Calculated properties

compound  symmetry  case  experiment  functional  remark  result
trisodium orthovanadate  I-42m  -  -  HSE06  -  calculated energy gap 5.6 eV
Ni2PdCoFe6  P4mm  -  -  r2SCAN  -  electronic density of states near the Fermi level (within about 0.4 eV) 0.699 states/eV per atom; degree of spin polarisation around EF -64.20 %; largest single-site spin moment (m_max) 3.165 μB
CoNiSi4  Pmmn  -  -  LAK  -  electronic density of states near the Fermi level (within about 0.4 eV) 0.177 states/eV per atom
NbAlN2Br2  Pm  nanosheet, 1 layer  -  PBE+D3(BJ)  -  IP 5.5 eV
ZrS2  P21/c  -  ZrS2 (P-3m1): band gap = 1.7 eV  HSE06@PBE  -  calculated energy gap 1.5 eV
ordered Hf0.75Zr0.25O2  Amm2  neutral O vacancy (site 3 of 6), 24-atom cell, from the pure elements  -  PBEsol  -  E_form 6.1 eV
CoAg  P-6m2  (11-20) surface, 8.0 Å film  -  PBEsol  -  nearest-neighbor distance averaged over all atoms 2.437 Å; vertical distance between the film's topmost and bottommost nuclei 7.082 Å; shortest interatomic distance 2.215 Å
(1 0 0) D023 zirconium trialuminide surface  -  10.0 Å film  ZrAl3 (phase not stated): work function = 3.31 eV (1400 K, approximate)  r2SCAN  -  WF 4.3 eV
SnSSe  -  nanosheet  -  PBEsol  -  direction-averaged hole mass mh (harmonic mean) 0.382 m0
TiGeN2O  Cc  -  -  PBEsol  -  direction-averaged hole mass mh (harmonic mean) 1.845 m0; arithmetic mean of the Voigt and Reuss shear moduli 37.90 GPa; E_VRH 98.58 GPa; Hill-averaged Poisson ratio 0.300; polycrystalline longitudinal sound velocity 6.122 km s⁻¹; transverse sound velocity vt of the polycrystalline aggregate 3.269 km s⁻¹
MoRe3S4Te4  R3m  neutral Mo-on-Te antisite (next to 3 Re), 24-atom cell, from the pure elements  -  PET-MAD-S 1.6 (machine-learned potential)  -  E_form 3.3 eV
Hg2Zn3S4Se  Imm2  (010) surface, 4.0 Å film  -  LDA  -  calculated minimum direct band gap 1.550 eV
Sn3S5Se  P3m1  S-site As (site 1 of 5), 1 in 20  -  PBE+D3(BJ)  -  unit-cell parameter a 3.691 Å; length of lattice vector c 17.73 Å; average of the 3 shortest interatomic distances from the doping site 2.705 Å; change in cell volume per atom 0.333 %
BiSnSbS4  -  neutral Bi antisite on the Sb site in a sheet, 28-atom cell  -  LDA  doubtful  EA 5.4 eV
Ni3Zr3Sb4  I-43d  neutral Sb self-interstitial, 40-atom cell, from the pure elements  -  LDA  doubtful: it includes the strain energy of another functional's geometry  E_form 3.4 eV
CdPbTe2  R-3m  neutral Pb antisite on the Te site, 28-atom cell  -  PBEsol  -  electronic density of states near the Fermi level (within about 0.4 eV) 0.274 states/eV per atom